First-principles data

Formula, Symmetry, Case, Theory, Remark, Result
IrO₂, Pa3̄, "N-for-O substitution, 1 in 16", LDA, doubtful: it includes the strain energy of another functional's geometry, substitution energy 1.85 eV
Fe3Al, P63/mmc, "(0001) surface, 10.3 Å film", PBEsol+DMFT, -, largest lasting moment of a d shell in the paramagnet 2.013 μB; largest instantaneous moment of a d shell 2.463 μB